Computed values

| crystal | symmetry | system | theory | formation energy [eV] |
|---|---|---|---|---|
| Y2Pd4Ga3Ge | P-4m2 | neutral Y-on-Pd antisite (site 1 of 3), 30-atom cell, from the pure elements | r2SCAN | 1.46 |